DFT results

crystal & case & method & remark & highest inward force on the departing fragment [eV/Å] & rise of the departing fragment at the greatest force [Å] \\
\hline
reconstructed m-HfO$_2$(001) (initially bare) with 2.8 per nm² of O→2 Br substitutions & recoil ejection of HfBr2 from the surface, 11.77 eV recoil along the outward surface normal applied to HfBr$_2$ as a unit, bridging ligands included, 3 Hf-O and 2 Br-Hf surface bonds, Hf 2.47 Å beneath the topmost atom, 1.06 nm² supercell, T = 0 K, single MD trajectory, fragment taken as the kicked atoms with any ligands carried along, less any that detached & r2SCAN molecular dynamics & may be off, as the trajectory didn't conserve energy well & 5.80 & 0.98 \\